Computed values

At the r2SCAN+rVV10 level, Rb2Te2 (P-62m) shows a computed Kane energy at the minimum direct band gap of 0.05 eV.
At the r2SCAN level, Pb6Lu2O9 (Cccm) shows a computed Kane energy at the minimum direct band gap of 0.56 eV.
According to r2SCAN+U, perovskite manganese metastannate (Pnma) has a computed Kane energy at the minimum direct band gap of 0.00 eV, a computed absorption onset offset E_onset − E_g of 0.80 eV, a Δn(589 nm) of 0.023 and a refractive index at 589 nm of 2.19.
At the r2SCAN level, Sn4O7 (P42/m) (gap: G0W0, wavelength: 589, thickness: 500) shows a computed Kane energy at the minimum direct band gap of 0.00 eV.
At the r2SCAN+U level, Ra2CuO3 (Immm) shows a computed Kane energy at the minimum direct band gap of 1.04 eV, a computed absorption onset offset E_onset − E_g of 0.13 eV, a Δn(589 nm) of 1.669 and a refractive index at 589 nm of 1.90.
At the r2SCAN level, Hg2NbSbO6 (C2) shows a computed Kane energy at the minimum direct band gap of 1.05 eV.
According to r2SCAN, lithium metaborate (LiBO2) (Pbcm) (gap: HSE06, wavelength: 589, thickness: 500) has a computed Kane energy at the minimum direct band gap of 1.37 eV.
According to r2SCAN+rVV10, Lu2ZnS4 (Fd-3m) has a computed Kane energy at the minimum direct band gap of 0.53 eV.
At the r2SCAN+rVV10 level, MoI3 (Pmmn) shows a computed Kane energy at the minimum direct band gap of 0.16 eV.
According to r2SCAN, Li2TaNbO6 (R3) has a computed Kane energy at the minimum direct band gap of 0.35 eV.
At the r2SCAN level, Sr2AuO3 (C2/m) shows a computed Kane energy at the minimum direct band gap of 2.22 eV.
At the r2SCAN+rVV10 level, LiMg6Ga2AlTe9 (P2/c) shows a computed Kane energy at the minimum direct band gap of 0.55 eV.
At the r2SCAN level, Tl2TaNbO6 (Imma) shows a computed Kane energy at the minimum direct band gap of 0.33 eV.
At the r2SCAN level, GaAsHI (P3m1) shows a computed Kane energy at the minimum direct band gap of 2.32 eV.
According to r2SCAN, Mg2AsI6Br (P-3) has a computed Kane energy at the minimum direct band gap of 0.00 eV.
According to r2SCAN, Zn2Ge3Te5 (R3m) has a computed Kane energy at the minimum direct band gap of 2.97 eV.